{"compound": "F-terminated amorphous HfO2 (6.7 F nm⁻²)", "system": "reaction [C2H6N]* + MoO2Cl2 → Cl* + [C2H6N]MoO2Cl at a full inhibitor layer of (dimethylamino)trimethylsilane (bound by SiMe3(NMe2) + F* → C2H6N* + SiC3H9F; 2.5 per nm²), less one molecule per cell,, 1.19 nm² of surface per supercell", "method": "r2SCAN+rVV10", "remark": "one patch of a glass that a learned potential made; the slab has a lower form", "Bader charge of the reacting Hf atom at the transition state [e]": 2.74, "Bader charge of the reacting N atom at the transition state [e]": -1.21, "Bader charge of the reacting Mo atom at the transition state [e]": 2.48, "Bader charge of the reacting Cl atom at the transition state [e]": -0.56}
{"compound": "bare Cu(111)", "system": "bis(ethylcyclopentadienyl)ruthenium adsorbed on a full inhibitor layer of isopropanol (bound by iPrOH → C3H7O* + ½ H2; 3.4 per nm²), less one molecule per cell,, 1.48 nm² cell", "method": "rev-vdW-DF2//r2SCAN+rVV10", "remark": "not checked against measurements", "molecular adsorption energy (negative if bound) [eV]": -0.83}
{"compound": "hexagonal La2O3(0001) surface with a hydroxyl density of 10.0 OH/nm²", "system": "tricarbonyl(trimethylenemethane)ruthenium adsorbed on a full inhibitor layer of aniline (bound by aniline + OH* → C6H6N* + H2O; 3.3 per nm²), less one molecule per cell,, 1.20 nm² of surface per supercell", "method": "transition-state theory on rev-vdW-DF2//r2SCAN+rVV10", "remark": "not checked against measurements; the slab has a lower form; the surface has many forms, and lower ones may exist; with estimated vibrations", "Arrhenius activation energy of molecular desorption (250 °C) [eV]": 0.52, "log10 of the rate constant of molecular desorption in s⁻¹ (150 °C)": 11.3, "log10 of the rate constant of molecular desorption in s⁻¹ (250 °C)": 12.5}
{"compound": "clean TiN(100)", "system": "inhibitor layer of pinacolborane (bound by HBpin → HBpin*), supercell area 1.78 nm², surface density 0.6 molecules per nm²", "method": "r2SCAN+rVV10", "remark": "its electronic state is in doubt", "work function [eV]": 2.59}
{"compound": "bare (110) face of tungsten", "system": "(cyclopentadienyl)trimethoxohafnium adsorbed on a full inhibitor layer of aniline (bound by aniline → C6H6N* + ½ H2; 2.7 per nm²), 1.48 nm² of surface per supercell", "method": "transition-state theory on rev-vdW-DF2//r2SCAN+rVV10", "remark": "not checked against measurements; with estimated vibrations", "Arrhenius activation energy of molecular desorption (250 °C) [eV]": 0.64, "log10 of the rate constant of molecular desorption in s⁻¹ (150 °C)": 10.7, "log10 of the rate constant of molecular desorption in s⁻¹ (250 °C)": 12.2}
{"compound": "bare C54-TiSi2(001) slab", "system": "reaction C4H9S* → C4H9* + S* at a full inhibitor layer of butanethiol (bound by BuSH → C4H9S* + H*; 5.1 per nm²), 1.57 nm² of surface per supercell", "method": "r2SCAN+rVV10", "remark": "this method missed its lab check on layers' densities and losses; the products may lie far above their lowest places; the slab has a lower form", "reaction energy (to the adsorbed products) [eV]": 0.55}
{"compound": "bare (0001) face of ruthenium", "system": "reaction [C5H7O2]* + HfCp2Me2 → Me* + [C5H7O2]Hf(C5H5)2Me* (HfCp2Me2 = bis(cyclopentadienyl)dimethylhafnium) at a full inhibitor layer of acetylacetone (enol) (bound by Hacac → C5H7O2* + ½ H2; 2.5 per nm²), less one molecule per cell,, 1.57 nm² of surface per supercell", "method": "optB88-vdW//r2SCAN+rVV10", "remark": "not checked against measurements", "reaction energy (from the separated reactants to the adsorbed products) [eV]": -1.58}
{"compound": "methylated amorphous SiO2 (a model of SiOCH), with 2.8 Si-CH3 and 1.4 OH per nm², carrying the product of O-H* + Mo(cht)(CO)3 → O-Mo(CO)3(cht·H)*", "system": "reaction Mo(CO)3(cht·H)* + H2 → MoH(CO)3* + cht·H2, 1.45 nm² of surface per supercell", "method": "r2SCAN+rVV10", "remark": "not checked against measurements; one patch of a glass that a learned potential made; the precursor's own reaction is doubtful; the slab may have a lower form", "reaction energy (from the separated reactants to the adsorbed products) [eV]": -0.24, "reaction energy (from the separated reactants to the separated products) [eV]": 0.82, "reaction energy (from the separated reactants to the separated products, with the surface annealed) [eV]": 0.61, "desorption energy of the gaseous product [eV]": 1.06}